Calculated properties

Crystal & Symmetry & Functional & Volume at 300 K with vibrations by a learned potential [Å³ per atom] \\
\hline
ReOs6 & Pnma & a learned potential, at 300 K with vibrations, on a structure that the potential relaxed and DFT didn't & 14.07 \\